DFT results

Within PET-MAD-S 1.6 (machine-learned potential), the (11-20) surface of NaYF4 in R-3m (7.9 Å film) is found to have a surface energy of 0.63 J/m2.
Within PET-OMat-S (machine-learned potential), the (0 0 1) surface plane of Fe-Co-Ni compound Fe2CoNi in Cmcm (slab thickness = 4.0 Å) is found to have a surface energy of 2.01 J/m2.
The (100) surface of TaW2 in Fmmm (8.0 Å film) was studied in DFT (PBEsol) (remark: doubtful: the cells may differ in a second way, such as a distortion that only some of them made, so their differences needn't come from the stated change), where its surface energy equals 3.98 J/m2.
Within DFT (PBEsol), the (11-20) surface plane of Co-Cu compound CoCu in P-6m2 (slab thickness = 4.9 Å) is found to have a surface energy of 2.34 J/m2.